MgYSeS (Cmcm, No. 63) was studied in r2SCAN, where its density equals 4.16 g/cm³, its energy above competing phases equals 152 meV/atom, its cohesive energy equals 4.55 eV/atom and its states at Fermi level equals 0.30 per eV per atom.
Within r2SCAN, Al4Os8Ge3Si6 (Cc, No. 9) is found to have a density of 11.12 g/cm³ and a cohesive energy of 6.06 eV/atom.